Simulation summary

crystal, space group, case, functional, result
GaNbSi, #63, -, DFT-PBEsol, electrical resistivity of a square nanowire 8 nm wide at 300 K 26.8 μΩ-cm
GeSe2 (germanium diselenide), #166, (10-17) facet, r2SCAN+rVV10, surface formation energy 0.15 J/m²
MoZn3, #221, -, DFT-PBEsol, volumetric mass density 8.81 g cm⁻³; electronic density of states at the Fermi level N(EF) 0.24 per eV per atom
Cu2MgS2Se2Si, #5, -, DFT (r2SCAN), ΔHf -0.74 eV per atom